When the gas-phase dissociation CrO2H(OiPr) → Cr(O)H(OiPr) + O is calculated with CCSD(T)//ωB97X-D3(BJ) (remark: not checked against measurements; some of this molecule's thresholds have a large triples correction), the bond dissociation energy at 0 K is 5.25 eV.

We ran ωB97M-V//ωB97X-D3(BJ) on the gas-phase dissociation NbCl4(NHtBu) → NbCl3(NHtBu) + Cl (remark: not checked against measurements) and found that its bond dissociation energy at 0 K is 2.83 eV.